[r2SCAN+rVV10] In₃TiMg₂S₈ (R3̄m), neutral antisite Ti on the Mg sublattice (Ti_{Mg}), 28-atom host supercell: total magnetization of the cell = 4 μB, max. atomic spin moment m_s = 1.203 μB
[AM05] NiO (R3̄m), Nb atom occupying a Ni lattice site (Nb_{Ni}), 1-in-26 replacement (remark: doubtful: the moment doesn't fit the electron count, so bands are partly filled on this k-mesh): total magnetization of the cell = 1.691 μB, max. atomic spin moment m_s = 1.211 μB